the gas-phase reaction NiHCl → Ni + HCl
functional: transition-state theory on CCSD(T)//PBE0-D3(BJ)
remark: not checked against measurements; the saddle lies below the separated products; a ground state's spin is unsure; a large T1 diagnostic; the program warned about an electronic state
log10 k∞ (s⁻¹) at 200 °C: -5.3
log10 k∞ (s⁻¹) at 300 °C: -2.1
log10 k∞ (s⁻¹) at 400 °C: 0.2